Formula, Space group, System, Theory, Remark, Highest-frequency Γ mode without LO–TO splitting [cm^-1]
Zr6PtSb2 (zirconium platinum antimonide), P-62m, (11-20) plane strained biaxially by +3.6%, HSE06, without LO-TO splitting, 219
Ba-Li-Sn compound BaLiSn, P63/mmc, -, PBEsol, without LO-TO splitting, 290
NaLi2MoF6 (sodium lithium molybdenum fluoride), R-3, +3% axial strain in the [0001] direction, LC-ωPBE, without LO-TO splitting, 529
Au3Hg2In3Te8 (gold mercury indium telluride), P-4, at the lattice parameters of Ag3Hg2In3Te8, SevenNet-l3i5 (machine-learned potential), without LO-TO splitting, 150